First-principles data

## non-crystalline InGaZnO₄, In atom (bonded to 5 O; 3.20 Å from the defect) at an O vacancy holding two H (charge 0; as two H on metals; the missing O was bonded to 1 Ga and 3 Zn; nearest metals Zn at 1.7 Å, Zn at 1.9 Å, Zn at 2.5 Å, Ga at 3.1 Å and In at 3.4 Å)
HSE06 on r²SCAN geometries results
remark: such values missed their lab check, which had only other elements; a learned potential made the glass
C_Q(¹¹⁵In): -95 MHz